| compound | space group | system | theory | remark | result |
|---|---|---|---|---|---|
| hydroxylated β-Ga₂O₃(010) with 5.8 terminal and 5.8 bridging OH/nm² | - | reaction O-H* + In(acac)3 → O-In(acac)2* + Hacac (first ligand exchange), periodic surface cell, 1.37 nm² | ωB97M-V//r2SCAN+rVV10 | not checked against measurements | E(separated products) − E(separated reactants) -0.93 eV; reaction energy ΔE, separated reactants → separated products, at the most favorable site found -1.42 eV; E(adsorbed products) − E(separated reactants), before desorption -1.82 eV; ΔE_des of the gaseous product 0.89 eV |
| layered hexagonal phase of GaN containing zinc at 16.7% and hafnium at 16.7% of the cation sites, constrained to stay flat | - | Ga₃₂Zn₈Hf₈N₄₈ SQS supercell, one configuration, coherent with wurtzite (0001) at -2% biaxial strain | r2SCAN meta-GGA | not checked against measurements | energy referenced to the wurtzite film 463.5 meV per formula unit |
| amorphous mixed oxide of indium, gallium and zinc in the atomic proportions 5:1:6 | - | O atom (bonded to 3 In; 2.94 Å from the defect) at an O vacancy holding one H (charge +1; as H on metal; the missing O was bonded to 3 In and 1 Ga; nearest metals Ga at 1.7 Å, In at 2.4 Å, In at 2.4 Å, In at 2.8 Å and Zn at 3.5 Å) | LAK on r2SCAN geometries | such values missed their lab check; a learned potential made the glass | ¹⁷O C_Q 5.31 MHz |
| TS of the ligand exchange ZrF₄(g) + SiH₂Cl₂(g) → ZrHF₃(g) + SiHCl₂F(g) | - | reaction step 1 of 2 on the singlet potential energy surface | ωB97X-D3(BJ) | - | silicon–fluorine distance for the bond that the reaction forms 1.76 Å; Si–F Mayer BO (bond made in the reaction) 0.73 |
| TiO₂ in its bulk form | P42/mnm | etch reaction TiO2(s) + 4 Htfac(g) → Ti(tfac)4(g) + 2 H2O(g) (tfac = trifluoroacetylacetonate) | r2SCAN+rVV10 | - | overall energy of reaction per atom etched 0.37 eV |
| bare AlSb(110) | - | reaction Sb(CH3)3(g) → Sb(CH3)2* + CH3* (dissociative adsorption; Sb(CH3)2 goes to the Sb atom and CH3 to the Al atom) at two bonded surface atoms (bare Al and bare Sb), periodic surface cell, 1.61 nm² | rev-vdW-DF2//r2SCAN+rVV10 | r2SCAN+rVV10 missed its lab check on barriers; a higher saddle may lie on the way | ΔE‡ (from the adsorbed state) 1.56 eV; ΔE_TS with reactants at infinite separation as reference 0.55 eV; energy barrier of the reverse step 2.04 eV |
| amorphous-phase GeS₂ | - | reaction Ge-S + NH3 → Ge-NH2 + H-S of one molecule with one Ge-S bond, attack on the Ge of an GeS3 unit at one 2.14 Å bond chosen for a low saddle point, leaving S shared by 2 Ge with a bridging angle of 100° | PBE0-D3(BJ) on r2SCAN+rVV10 geometries | a learned potential made the glass | calculated E_g(Γ) before the molecule arrives 2.79 eV; calculated E_g(Γ) of the cell in the reactant complex 3.25 eV |
| amorphous In-Zn oxide (In:Zn = 2:1) | - | In atom (bonded to 6 O at 2.13 to 2.35 Å) (the higher in coupling of 2 such), defect-free, quenched sample 3 | HSE06 on r2SCAN geometries | such values missed their lab check, which had only other elements; a learned potential made the glass | ¹¹⁵In quadrupole coupling C_Q (eQV_zz/h) -83 MHz |